First-principles data

ωB97X-D3(BJ) gives the gas-phase abstraction Rh(MeCp)(chd) + CH3 → Rh(cyclo[C(CH2)CHCHCHCH])(chd) + CH4 (chd: 1,3-cyclohexadiene) an entropy of activation at 298 K with respect to the free reactants (doublet channel, 1 bar standard state) of -138.9 J/(mol K) and a vibrational zero-point component of Δ‡H on the doublet PES referenced to the separated reactants of -2.4 kJ mol⁻¹. PBEsol + harmonic transition-state theory on rescaled r2SCAN geometries and vibrations predicts that interstitial N (N(i)) diffusion in Ti (P63/mmc, no. 194) (in the (001) plane, along the fastest direction, NH3 and H2 at 1 bar each, hypothetical dilute solid solution with no compound phases) (remark: the same calculation in r2SCAN missed its lab check on diffusivities; beyond the dilute limit, so only a formal value) has a common logarithm of the permeability coefficient in atoms per metre per second at 100 °C of 36.2, a common logarithm of the permeability coefficient in atoms per metre per second at 400 °C of 30.9 and a common logarithm of the permeability coefficient in atoms per metre per second at 800 °C of 28.7. harmonic transition-state theory on rev-vdW-DF2 gives the reaction CHC* → CH* + C* on Ru/Si-terminated CsCl-type RuSi(110) precovered with 14.4 Si per nm² (supercell area of 0.97 nm²) (remark: this method missed its lab check on clean surfaces' barriers; the surface itself rearranges; an adsorbed state may be short-lived) a log10 of the reverse reaction rate per site in s⁻¹ at unit coverages and 300 °C of -11.3. r²SCAN predicts that magnesium interstitial in amorphous SrTiO3 (charge state +2, averaged over cells) (remark: not checked against measurements; a learned potential made the glass) has a migration energy barrier to a distance of 10 Å, referenced to the lowest site of 2.13 eV. PBEsol on rescaled r2SCAN geometries predicts that (01-11) cleavage of Al2 O3 (R-3c, no. 167) (corundum-type structure, a corrugated cut whose sides interlock by 0.44 Å, with O outermost on both sides) (remark: not checked against measurements; this cut was chosen for its relaxed work, and a flat one may break fewer bonds) has an ideal work of separation W_sep to create two unrelaxed surfaces of 6.23 J/m² and a maximum traction under rigid separation (estimated at the r2SCAN peak-traction opening) of 46.1 GPa. HSE gives interstitial H near the interface of Hf0.5Zr0.5O2/SiO2 on Si(001) (1.3 Å into the amorphous SiO2 from interface 1, the upper (001) face of Si against SiO2, bonded to 1 Si at charge +1, bonded to 1 Si at charge -1, Fermi level at the VBM of Si, against H2 molecules) (remark: one site in one model; its rebonding leaves an atom further out short of a bond; not converged with the cell's size; not checked against measurements) an E_form(q = +1) of 0.86 eV. HSE06 on r2SCAN+rVV10 geometries predicts that O-doped wurtzite Al0.75Sc0.25N with O on 6.25% of anion sites and charge-compensating vacancies on 2.08% of cation sites ((0001) film, +2% biaxial strain, Al35Sc12N45O3 SQS cell, homogeneous polarization switching via the h-BN-like structure) has a theoretical band gap Eg (at the transition state) of 3.14 eV. RPBE//rev-vdW-DF2 predicts that the reaction Ir(C2H4)2(acac)* → Ir(CH3C(O)CC(CH3)O)(C2H4)2* + H* on Ir(111) precovered with 5.6 NH per nm² (1.61 nm² cell, acac: acetylacetonate) (remark: the layer has a lower arrangement that the search missed; the layer rearranges into a higher form than its reference, and a lower one may exist; the search may have missed a lower arrangement of the layer) has a transition-state level on the energy profile, with the gas-phase reactant as zero of 3.00 eV and a transition-state destabilization relative to the clean surface, both energies referenced to the gas (positive = less stable) of 2.06 eV. RPBE//rev-vdW-DF2 gives the reaction Ru(acac)2(CO)2(g) + AlH(CH3)2(g) → RuAl(s) + 2 CHCCCH(g) + 6 CO(g) + 17/2 H2(g) (acac: acetylacetonate) (remark: this method missed its lab check, putting depositions too far uphill) a reaction energy (electronic) of 14.79 eV, a reaction free energy ΔG(T = 200 °C, pi = 1 bar for each gas) of 3.11 eV, a reaction free energy ΔG(T = 300 °C, pi = 1 bar for each gas) of 1.12 eV and a reaction free energy ΔG(T = 400 °C, pi = 1 bar for each gas) of -0.88 eV. r2SCAN molecular dynamics predicts that one impact of a neutral 50 eV Ar atom on β-Si3N4 (0001) face with 6.0 NH2/nm² plus 6.0 NH/nm², after 6.0/nm² of the NH2 were swapped for Cl (target at 0 K, bombarded at normal incidence, line of incidence 0.08 Å from H (0.7 Å above the surface) and 0.49 Å from N (0.1 Å deep), depth zero at the highest host atom, negative on the vacuum side) (remark: one trajectory, not a mean) has a projectile nearest-neighbour distance after 0.8 fs of 3.68 Å, a projectile nearest-neighbour distance after 5 fs of 3.20 Å, a projectile nearest-neighbour distance after 9.2 fs of 2.58 Å, a projectile nearest-neighbour distance after 13.4 fs of 1.95 Å, a projectile nearest-neighbour distance after 17.6 fs of 1.40 Å and a projectile nearest-neighbour distance after 22.1 fs of 1.39 Å. BEEF-vdW on rev-vdW-DF2 geometries gives an ordered monolayer of the sulfonic acid C6H6O3S (R-SO3H → RSO3* + ½ H2, R = phenyl) on bare Au(111) (remark: this kind of calculation missed its lab check; without the herringbone reconstruction) a grafting density σ with minimum energy per molecule (σ = 3.43, 3.92 or 4.58) of 4.58 molecules/nm². HSE06 on r2SCAN geometries gives an extra Mn atom in organosilicate glass (SiCOH) with one methyl group to each Si (charge 0, mean over cells' lowest sites) (remark: not checked against measurements; the glass is a bond-switching model) a solution energy relative to a free Mn atom of -0.51 eV. HSE06 on r2SCAN geometries predicts that an O atom (bonded to 2 Ga and 1 Zn; 4.00 Å from the defect) at interstitial H (charge -1; as H on metal; nearest metals Zn at 1.6 Å, Ga at 1.7 Å, Ga at 3.1 Å, Zn at 3.2 Å and Zn at 3.4 Å) in amorphous Ga-Zn mixed oxide with a molar Ga-to-Zn ratio of 1:5 (remark: such values missed their lab check; a learned potential made the glass; usually not the lowest form at this charge) has an electric quadrupole coupling constant C_Q of the O-17 nucleus of 5.60 MHz. rev-vdW-DF2 gives an ordered monolayer of the carboxylic acid C12H25NO2 (R-COOH → RCOO* + H*, R = 11-aminoundecyl, H* on a surface anion) on bare rutile TiO2(110) (surface density 2.61 molecules per nm², 1 in each cell) (remark: not checked against measurements; sensitive to the slab's thickness) a ΔE_rxn per molecule (vs uncoated surface + gas, negative if favourable) of -2.59 eV and a reaction energy per unit area relative to the uncoated surface and gas-phase molecules (negative = favorable) of -6.8 eV/nm². ωB97M-V without VV10//ωB97X-D3(BJ) gives gaseous Mg(NH2)(NHtBu) (name: amido(tert-butylamido)magnesium) a dipole moment of 0.46 D. r²SCAN predicts that Ir on In's site in InAl7N8 (Cm) (an ordered alloy) has a net atomic charge of Ir from Bader analysis, defect charge state +2 of 1.28 e, a net atomic charge of Ir from Bader analysis, defect charge state +1 of 1.04 e, a net atomic charge of Ir from Bader analysis, defect charge state 0 of 0.76 e, a net atomic charge of Ir from Bader analysis, defect charge state -1 of 0.44 e and a net atomic charge of Ir from Bader analysis, defect charge state -2 of -0.06 e. r2SCAN on HSE06 geometries gives a Fe–O defect pair (Fe(Ga)–O(N)) in Ga1 N1 (charge +1, spin 5/2, about Cs symmetry, nucleus: Ga with 4 N at 1.94 to 1.96 Å, 3.17 Å from the atom with the most spin, mean of 2 alike) (remark: the isotropic part lacks core polarization; in a test radical the isotropic part was over 25% off the all-electron value) an isotropic hyperfine parameter a(⁶⁹Ga) of 5.81 MHz and a ⁶⁹Ga anisotropic hyperfine parameter b (A∥ = a + 2b) of 1.15 MHz. RPBE//r2SCAN+rVV10 gives the reaction O-H* + SiI4 → O-SiI3* + HI (first ligand exchange) on a-SiO2 (4.1 OH/nm²) (cell area 1.45 nm²) (remark: r2SCAN+rVV10 missed its lab check on barriers; one patch of a glass that a learned potential made) a transition-state energy above the adsorbed reactants of 0.89 eV, a transition state energy ETS referenced to the non-interacting reactants of 1.45 eV, a backward activation energy from the adsorbed product complex of 1.14 eV and an overall kinetic barrier (largest E_later − E_earlier over all pairs of states, counting desorption) of 1.45 eV. r²SCAN predicts that one H trapped in an O vacancy in amorphous SnO2 (mean across sites) (remark: a learned potential made the glass; not checked against measurements; the RPA puts such levels lower in energy; some of its traps are shallow in r2SCAN, and may ionise in a larger cell; at some sites another trap is over 1 eV lower) has a (1+/1-) transition level below the conduction band of -1.01 eV and a (+1/-1) charge transition level below the conduction band minimum, after any downhill hop in each charge state of -1.46 eV. RPBE + transition-state theory with r2SCAN vibrations predicts that the Mo vacancy on Si-terminated C11b MoSi2(101) (ideal cut, lowest-energy termination) (remark: the same calculation in r2SCAN missed its lab check on pure metals' adatoms; its lowest form is Si vacancy plus Si on Mo's site; a lower path may exist; may depend on the cell's size; may not be converged with the cell's size; uses lower magnetic states in which it wasn't relaxed; this ideal face wouldn't be stable in equilibrium; an unusually large prefactor, for which the harmonic approximation is untested) has a log10[Dd (cm²/s)] across [010] at T = 300 °C of -31.4, a base-10 logarithm of the surface mass-transport coefficient δD in cm³ s⁻¹ across [010] at 100 °C, stoichiometric material of -63.7, a base-10 logarithm of the surface mass-transport coefficient δD in cm³ s⁻¹ across [010] at 300 °C, stoichiometric material of -43.8 and a base-10 logarithm of the surface mass-transport coefficient δD in cm³ s⁻¹ across [010] at 400 °C, stoichiometric material of -38.2. DD-r2SCAN predicts that a Sc–F defect pair (Sc(Si)–F(i)) in 4H-SiC (P63mc, no. 186) (lowest formation energy configuration for each q) (remark: not checked against measurements) has a (1+/0) donor level above the valence band of 0.65 eV, a shift per unit pressure of the (+1/0) defect level measured from the valence band edge, ET − EV of 7 meV/GPa and a d[EC − ε(+1/0)]/dP of -4 meV/GPa. PBE0-D3(BJ) on r2SCAN+rVV10 geometries gives one CO molecule in vitreous GeS2 (at the minimum-energy site of one simulation cell, centre 2.98 Å from the closest atom of the guest-free glass, closest contact C···Ge = 2.40 Å) (remark: not checked against measurements; a learned potential made the glass) an insertion energy (from the gas phase, negative when bound) of -0.25 eV. HSE gives a Ba–S defect pair (Ba(Hf)–S(O)) in monoclinic HfO2 (charge +1, spin 1/2, on the O site with 3 Hf at a mean 2.08 Å, about C1 symmetry, nucleus: Hf with 7 O at 2.09 to 2.27 Å and 1 S at 2.54 Å, 2.54 Å from the atom with the most spin) (remark: this charge is never the stable one) a spin density integrated over the atom's Voronoi cell of 0.000 electrons and a d-projected spin magnetization within the atom's PAW sphere of -0.001 electrons. PBEsol on HSE06 geometries gives a F–N defect pair (F(O)–N(O)) in monoclinic ZrO2 (P21/c, no. 14) (charge -1, spin 1/2, on the O site with 4 Zr at a mean 2.21 Å and the O site with 3 Zr at a mean 2.09 Å, about C1 symmetry, nucleus: Zr with 7 O at 2.06 to 2.30 Å, 5.7 Å from the atom with the most spin) (remark: not checked against measurements) a quadrupolar coupling constant of ⁹¹Zr of -23.4 MHz.